mBEEF predicts that tetragonal BaGa2Ge2 (I4/mmm, No. 139) has a density of states within about 0.2 eV of the Fermi energy of 0.375 states/eV per atom.
DFT-HSE06 gives tetragonal LaOsSi3 (I4mm, No. 107) (biaxially strained by -1% in the (001) plane) a density of states within about 0.2 eV of the Fermi energy of 0.300 states/eV per atom, a strain energy of 2.625 meV per atom and an average in-plane stress (tensile positive) of -2.419 GPa.
DFT-PBEsol gives orthorhombic Zr3Mo (Imma, No. 74) a density of states within about 0.4 eV of the Fermi energy of 1.395 states/eV per atom.
DFT-PBEsol predicts that orthorhombic Zr4AgAl3 (Pmmm, No. 47) has a room-temperature resistivity of 33.6 μΩ·cm.
HSE03 predicts that rhombohedral CaMgPH (R-3m, No. 166) (biaxially strained by -1% in the (11-20) plane) has a cell volume per atom of 18.3 Å^3/atom.
DFT-r2SCAN predicts that tetragonal CdZnGaAl2 (I4mm, No. 107) has a cell volume per atom of 18.5 Å^3/atom.
HSEsol gives cubic Y2CuPd (Fm-3m, No. 225) a density of states within about 0.2 eV of the Fermi energy of 0.592 states/eV per atom and a Fermi-surface average of vF of 6.208 10⁵ m/s.
DFT-r2SCAN gives rhombohedral ordered In0.2Ga0.8P0.4As0.6 (R3m, No. 160) (under 4 GPa) a frequency of the lowest Γ-point optical mode (negative values denote imaginary frequencies) of 42.00 cm^-1.
PET-OMAD-S (machine-learned potential) predicts that hexagonal AuPd (P-6m2, No. 187) has a compression modulus of 188 GPa.
DFT-HSE06 gives monoclinic As2SO6 (C2/c, No. 15) a conduction-band effective mass of 2.10 m_0.
r2SCAN+rVV10 predicts that trigonal Pt2ZrS4Te2 (P3m1, No. 156) has a cell volume per atom of 22.1 Å^3/atom.
DFT-r2SCAN predicts that monoclinic HfVSi2O7 (C2, No. 5) has a frequency of the lowest Γ-point optical mode (negative values denote imaginary frequencies) of 140.0 cm^-1.